Calculated properties

Formula, Case, Method, Remark, Result
"Si(100)-(2×1), with one H on each dimer atom", "Ta atom (bonded to 5 F and H) of intact adsorbed TaF5, coverage 0.85 per nm²", r²SCAN ΔSCF on r²SCAN+rVV10 geometries, not checked against measurements; less sure for a transition metal in a compound, initial-state contribution to the Ta 4f7/2 core-level shift relative to Ta bonded to 5 F in gas-phase TaF₅ -0.57 eV
hydroxylated monoclinic HfO₂ (1̄11) facet with 2.3 terminal OH and 2.3 μ-OH groups per nm², "Ta atom (bonded to 5 Cl, and to O of the surface) of intact adsorbed TaCl5, adsorbed at a surface density of 0.76 × 10¹⁴ per cm²", r²SCAN ΔSCF on r²SCAN+rVV10 geometries, not checked against measurements; a bond of the surface opens; less sure for a transition metal in a compound, initial-state contribution to the Ta 4f7/2 core-level shift relative to Ta bonded to 5 Cl in gas-phase TaCl₅ -0.64 eV